CoZr2Si2 (31-1) surface (C2/m) by r2SCAN+rVV10 => work function φ 4.14 eV
Mo3InS3 (10-10) surface (P63/m) by r²SCAN => work function φ 4.11 eV
cementite-type Pd3P (011) surface by r²SCAN => work function φ 4.89 eV
Sc2CSb (10-10) surface (P63/mmc) by r²SCAN => work function φ 3.71 eV